At the GGA-PBEsol level, ordered YTa0.5Nb0.5O4 (P2) (1/1 SL) shows an average distance d_avg from Nb to the 4 nearest atoms of 1.915 Å and an average distance d_avg from Ta to the 4 nearest atoms of 1.927 Å.